Simulation summary

formula & system & method & Zr-N Wiberg bond order (bond to the leaving group) & intrinsic atomic orbital charge on the central Zr [e] & intrinsic atomic orbital charge on the leaving N [e] \\
\hline
second transition state in the aqueous cleavage of the Zr-N bond of ZrF$_3$-NH$_2$ (a cluster model of the oxidised surface of a nitride of Zr) by HCl & 3 further explicit waters, etchant at 1 mol/L, its parts already together, a path on which the metal first binds the new group; at this point: Zr-N breaks and H transfer & ωB97M-V/SMD//B3LYP-D4 & 0.10 & 1.77 & -0.85 \\